Formula  System  Method  Remark  Result
α-cristobalite SiO₂(101) surface with 2.4 OSi(CH3)3 and 2.4 OH groups per nm²  C atom (in C5H8O2; bonded to O and 2 C, and to C of the surface) of reacted acetylacetone (enol) (turned into C6H11O2 (with CH3 from the slab, on Si)), areal coverage of 0.61 per square nanometer  r²SCAN on r²SCAN+rVV10 geometries  one of several forms of this termination; other products may be lower  Bader atomic charge q(C) in the electronic ground state 0.54 e; Bader charge on core-ionised C, counting the hole's positive charge -0.56 e; adsorbate Bader electron gain in the core-hole state (overstates charge transfer) 0.60
(0001) face of ruthenium with 25% of its hcp hollows filled by oxygen in a 2×2 superstructure  C atom (bonded to 2 H and 2 C) of intact adsorbed (2,4-dimethylpentadienyl)(ethylcyclopentadienyl)ruthenium, areal coverage of 0.99 per square nanometer  r²SCAN on r²SCAN+rVV10 geometries  the hole is probably overscreened in this small cell  Bader charge on core-ionised C, counting the hole's positive charge -1.11 e; adsorbate Bader electron gain in the core-hole state (overstates charge transfer) 0.45
clean monoclinic HfO₂(1̄11) surface  C atom (bonded to 2 H, C and Zn, and to Hf of the surface) of intact adsorbed ZnEt2, areal coverage of 0.76 per square nanometer  r²SCAN on r²SCAN+rVV10 geometries  -  Bader atomic charge q(C) in the electronic ground state -0.42 e; Bader charge on core-ionised C, counting the hole's positive charge -1.19 e; adsorbate Bader electron gain in the core-hole state (overstates charge transfer) 0.19